First-principles data

With one-shot HSE06 on r2SCAN+rVV10 orbitals and geometries, we obtain for a free-standing (111) slab of cubic (Fm-3m) ZrO$_{2}$ with 5 cation layers (2 O per face in a 45 Å² surface unit cell, each replaced with 2 F) (remark: not checked against measurements) an energy of the parent bulk crystal relative to the bulk monoclinic (P21/c) phase of 174.4 meV per cation.

With LDA on r2SCAN+rVV10 geometries, we obtain for a substrate-free HfO$_{2}$ film with a thickness of 8 cation layers, cut parallel to the (101) plane of the polar Pca21 crystal (P ∥ c, 3 HCl(ads) per face, 36 Å² cell) (remark: not checked against measurements) an energy of the parent bulk crystal relative to the bulk monoclinic (P21/c) phase of 48.6 meV per cation.

With LDA on r2SCAN+rVV10 geometries, we obtain for a freestanding Hf$_{0.5}$Zr$_{0.5}$O$_{2}$ membrane with (112) faces and 8 cation layers, derived from the tetragonal P42/nmc polymorph (indices in the a, b, c = 3.6, 3.6, 5.2 Å setting, Hf/Zr alternating plane by plane, after adsorption of 1 HCl per side per 37 Å² cell) (remark: not checked against measurements) an energy of the parent bulk crystal relative to the bulk monoclinic (P21/c) phase of 84.7 meV per cation.